Computed values

crystal	system	functional	Lu-Br distance (center to ligand) [Å]	smallest Br-Lu-Br angle [degrees]	largest Br-Lu-Br angle [degrees]
gaseous LuBr3⁻	doublet, anion of: lutetium tribromide	ωB97X-D3(BJ)	2.601	113	114